DFT results

formula, symmetry, system, theory, remark, result
Bi1 Se4 Tl3, "I4/mmm, tetragonal", -, OFR2, -, E_form -0.36 eV/atom
ZnGeO3 ilmenite, -, -, DFT (PBEsol), without LO-TO splitting, maximum zone-center phonon frequency (no LO-TO splitting) 676 cm^-1
Au1 Ru2 Y3, "P4/mmm, tetragonal", -, DFT (LDA), -, computed bandgap 0.00 eV
Ba3 Hf2 O7, "I4/mmm, tetragonal", "(100) plane strained biaxially by +1.5%, remaining dimensions unchanged", GW (G₀W₀@r2SCAN), -, "computed direct gap E_g,dir 5.163 eV"
O2 Sb2 Se1, "I4/mmm, tetragonal", -, hybrid DFT (HSE06), without LO-TO splitting, maximum zone-center phonon frequency (no LO-TO splitting) 429 cm^-1
Ba1 Ni2 Sc1 Si2, "P4mm, tetragonal", -, vdW-DF3-opt2, -, D(E) averaged from about 0.2 eV below to about 0.2 eV above E_F 0.783 states/eV per atom
As1 Sc2 Se1, "C2/m, monoclinic", -, DFT (LDA), -, D(E) averaged from about 0.4 eV below to about 0.4 eV above E_F 0.394 states/eV per atom
Cr1 Pb2, "I4/mmm, tetragonal", -, DFT (r2SCAN), not the ground state, calculated density 9.793 g/cc; nearest-neighbor distance averaged over all atoms 3.042 Å; lattice parameter a 3.402 Å; c lattice constant 13.66 Å; average nearest-neighbor distance at the 10-coordinate Pb site 3.343 Å
As1 O10 Sb1 Ta2, "P-4, tetragonal", -, DFT (PBEsol), -, volume 12.8 Å3/atom
KNaCu2Se2, P-3m1, -, hybrid DFT (HSE06), without LO-TO splitting, maximum zone-center phonon frequency (no LO-TO splitting) 192 cm^-1
ordered In0.5Ga0.5As0.25Sb0.25P0.5, "Pm, monoclinic", at a pressure of 0.5 GPa, DFT (PBEsol), without LO-TO splitting, maximum zone-center phonon frequency (no LO-TO splitting) 357 cm^-1
KRbLi2ZrTe4, P2, -, SG4, -, E_form -0.92 eV/atom
cristobalite-type PNO, "I212121, orthorhombic", "ε = +1.6% along [100], all other strain components zero", hybrid DFT (HSE06), -, "computed direct gap E_g,dir 7.240 eV"
ordered Ga0.5Al0.5P0.25Sb0.75, "Amm2, orthorhombic", -, PET-OMat-S (machine-learned potential), -, G_H 29.15 GPa; VRH Young's modulus 73.49 GPa; ν_VRH 0.260; estimated Vickers hardness (empirical correlation) 4.402 GPa; polycrystalline longitudinal sound velocity 4.511 km s⁻¹; polycrystalline transverse sound velocity 2.568 km s⁻¹
Hg2 Se1 Te2 Zn1, "Imm2, orthorhombic", -, Stillinger-Weber (force field), without LO-TO splitting, maximum zone-center phonon frequency (no LO-TO splitting) 292 cm^-1
Cs1 H2 Na1 Pt1, "R3m, rhombohedral", -, WC, doubtful, direction-averaged hole mass m_h (harmonic mean) 7.518 m₀
Hf1 N2 Ru1, "Pmma, orthorhombic", -, hybrid DFT (HSE06), doubtful: it includes the strain energy of another functional's geometry, E_form -0.56 eV/atom
Al1 La1 Pt2 Ti1, "I-4m2, tetragonal", -, DFT (PBEsol), -, E_form -0.99 eV/atom
Al4 Ga1 N4 P1, "P1, triclinic", -, DFT (PBEsol), -, ε_s 10.6
Ba2 Cl2 Hg1 O2, "C2/m, monoclinic", -, DFT (PBEsol), -, ε_s 11.3
Be1 Cd2 Mg1 Te4, "Pm, monoclinic", -, DFT (r2SCAN), without LO-TO splitting, maximum zone-center phonon frequency (no LO-TO splitting) 415 cm^-1
Mo4 Nb2 W3, "P-3m1, trigonal", +1% isotropic strain within the (0001) plane, HISS, -, volume 16.1 Å3/atom
Pd3 Se2, "R32, rhombohedral", at a pressure of 5 GPa, DFT (PBEsol), without LO-TO splitting, maximum zone-center phonon frequency (no LO-TO splitting) 245 cm^-1
Au1 C1 Ta1 Ti1, "R3m, rhombohedral", -, PBEsol+DMFT, -, largest long-lived d-shell local moment in the paramagnetic state 0.062 μB; highest instantaneous on-site magnetic moment of the d electrons 1.564 μB; mass enhancement m*/m 1.071